ScCuAg2 (space group I-4m2) was studied in r2SCAN, where its rigidity modulus equals 38.0 GPa, its E equals 102 GPa, its Poisson's ratio equals 0.34, its D_calc equals 8.05 g/cm^3, its bulk modulus under hydrostatic loading equals 105 GPa and its elastic anisotropy index Aᵁ equals 1.5.
Within r2SCAN, HfZr5C5 (space group C2/m) is found to have a rigidity modulus of 145 GPa, an E of 352 GPa, a Poisson's ratio of 0.21, a D_calc of 7.41 g/cm^3, a bulk modulus under hydrostatic loading of 204 GPa and an elastic anisotropy index Aᵁ of 0.04.